| Crystal | Space group | Case | Method | Remark | Surface energy [J/m2] |
|---|---|---|---|---|---|
| Al2NiRh | P4/mmm | (110) surface, slab thickness = 6.3 Å | LDA | doubtful: it includes the strain energy of another functional's geometry | 2.01 |